Formula; Symmetry; System; Functional; Remark; Result
Ga2Al3O8 (gallium aluminum oxide); C2/m; S-for-O substitution (S_O) (site 1 of 3), 1 in 16; HSE06; doubtful: this method may have relaxed the cell to another structure than the given one; substitution energy 3.4 eV
AlB2-type ZrB2; P6/mmm; Zn substituting for Zr, 1 in 8; HSE06; doubtful: it includes the strain energy of another functional's geometry; substitution energy 5.1 eV
GaKPo2(100) surface; I4/mcm; 8.7 Å film; r2SCAN; -; ionization potential 5.2 eV
As7GaIn7P; P1; -; r²SCAN+rVV10; -; calculated gap between filled and empty levels 0.173 eV
Hf2La2O5Se2(101) surface; I4/mmm; 8.0 Å film; N12; -; electron affinity 2.3 eV
Fe; P6/mmm; (10-10) surface, 4.5 Å film; SCAN+rVV10; -; "density of states within about 0.2 eV of the Fermi level 0.664 states/eV per atom; spin polarisation near the Fermi level -51.08 %; largest spin moment on one atom 2.998 μB"
Pb4SSnTe4(010) surface; Cm; 9.1 Å film; HSE03; -; electron affinity 3.7 eV
Sr-Mg-Zn-In compound SrMg2Zn2In2; R-3m; (11-20) slab, 11.5 Å film; HSE06; -; calculated band gap 0.0 eV
Ba2SeTe(11-20) surface; R-3m; 14.3 Å film; PBEsol; -; ionization potential 4.0 eV
GeILa; P-3m1; nanosheet, 1 layer; LDA; doubtful; work function 4.4 eV
La3FeC3 (lanthanum iron carbide); Cmcm; (001) slab, 5.4 Å film; PBEsol+DMFT; -; "largest lasting moment of a d shell in the paramagnet 0.452 μB; largest instantaneous moment of a d shell 1.771 μB; mass enhancement of the quasiparticles 1.192"
GaInPSb; I2_12_12_1; neutral Sb-on-P antisite (Sb_P), 32-atom cell, from the pure elements; r²SCAN+D3(BJ)+SOC; doubtful: it includes the strain energy of another functional's geometry; defect formation energy 0.5 eV
YScPt2; Fm-3m; (110) surface, 9.5 Å film; r2SCAN; -; density of states within about 0.2 eV of the Fermi level 0.565 states/eV per atom
Pd2AgSn2; P-3m1; Ga substituting for Sn, 1 in 12; PBEsol; -; density of states within about 0.4 eV of the Fermi level 0.312 states/eV per atom
Au-In compound AuIn8; I4/mmm; (100) slab, 9.8 Å film; HISS; -; density of states within about 0.2 eV of the Fermi level 0.306 states/eV per atom
KAgRuCl6 (potassium silver ruthenium chloride); P312; neutral He at an interstitial site (He_i), 27-atom cell; LDA; -; "net spin moment of the cell 6 μB; largest spin moment on one atom 1.199 μB"